We ran HSE06 on Ge_P in zinc-blende GaP (charge -1) and found that its distance from Ge to Ga (the 4 nearest Ga) is 2.37 Å and its stretching force constant between Ge and Ga (the 4 nearest Ga) is 8.7 eV/Å².

When the Mn-Mn pair (Mn on Co's site) in Co in Fm-3m (108-site supercell, 4.31 Å apart, on lattice sites 4.30 Å apart, sharing 2 host neighbours, parallel moments) is calculated with r²SCAN (remark: this method missed its lab check on indium's pairs in Cu and Ag; r2SCAN overstates cobalt's moment), the binding energy (positive if they attract) is -0.046 eV.

We ran DD-RSH-CAM + a hydrogenic model with r2SCAN's band mass on Hf on Ga's site in ZnInGaO4 in R3m (remark: spin-orbit coupling matters here, and is left out; less sure for a partly filled d or f shell; the host's gap may be too wide; this method missed its lab check) and found that its transition level above valence band (+1/0) is 4.44 eV and its transition level below conduction band (+1/0) is 0.03 eV.

When gaseous TiBr4 (name: titanium tetrabromide) is calculated with ωB97M-V//ωB97X-D3(BJ), the Br 4p share of the orbital emptied by vertical ionization is 100 % and the root-mean-square radius of the orbital emptied by vertical ionization is 2.5 Å.